compound & symmetry & case & functional & remark & result \\
\hline
hafnium silicate & I4$_1$/amd & P incorporated on the Si sublattice paired with P incorporated on the Si sublattice (P$_\text{Si}$–P$_\text{Si}$) & HSE06 & some electrons of P_Si–P_Si(-4) may be the host's own; P_Si–P_Si(-4) may not be converged & net spin moment (charge -4) 0 μB \\
HfO2 & Pca21 & N on O's site next to interstitial H & HSE06 & - & net spin moment (charge +4) 0 μB; net spin moment (charge +2) 0 μB; net spin moment (charge 0) 0 μB; net spin moment (charge -2) 0 μB \\
zinc-blende indium phosphide & - & S incorporated on the P sublattice paired with Mg incorporated on the In sublattice (S$_\text{P}$–Mg$_\text{In}$) & HSE06 & - & net spin moment (charge 0) 0 μB \\
diamond-cubic Ge & Fd-3m & Sb on Ge's site next to a vacancy of Ge & HSE06 & - & net spin moment (charge 0) 1 μB; net spin moment (charge -2) 1 μB; net spin moment (charge -3) 0 μB \\
monoclinic ZrO2 & P21/c & vacancy of O next to a vacancy of Zr & HSE06 & - & net spin moment (charge -2) 0 μB; net spin moment (charge -3) 1 μB \\
diamond cubic Si & Fd-3m & As on Si's site next to interstitial C & HSE06 & - & net spin moment (charge +1) 0 μB; net spin moment (charge 0) 1 μB; net spin moment (charge -1) 0 μB \\
sapphire (alumina) & - & O vacancy paired with Y incorporated on the Al sublattice (V$_\text{O}$–Y$_\text{Al}$) & HSE06 & - & net spin moment (charge +2) 0 μB; net spin moment (charge +1) 1 μB; net spin moment (charge 0) 0 μB; net spin moment (charge -1) 1 μB \\
cubic gallium arsenide & - & Ga vacancy paired with In incorporated on the Ga sublattice (V$_\text{Ga}$–In$_\text{Ga}$) & HSE06 & In_Ga–v_Ga can rearrange into a lower defect & net spin moment (charge -2) 1 μB; net spin moment (charge -3) 0 μB \\
beta-Ga2O3 & C2/m & Ca on Ga's site next to Zn on Ga's site & HSE06 & the host may rearrange around Ca_Ga–Zn_Ga(+1) & net spin moment (charge +1) 3 μB \\
argutite (germanium dioxide) & - & interstitial H atom paired with F incorporated on the O sublattice (H$_\text{i}$–F$_\text{O}$) & HSE06 & - & net spin moment (charge +2) 0 μB \\
zinc-blende aluminum arsenide & - & Te incorporated on the As sublattice paired with Te incorporated on the As sublattice (Te$_\text{As}$–Te$_\text{As}$) & HSE06 & the host may rearrange around Te_As–Te_As(0) & net spin moment (charge 0) 0 μB \\
cubic yttrium oxide & Ia$\bar{3}$ & Y vacancy paired with Ca incorporated on the Y sublattice (V$_\text{Y}$–Ca$_\text{Y}$) & HSE06 & - & net spin moment (charge -3) 1 μB \\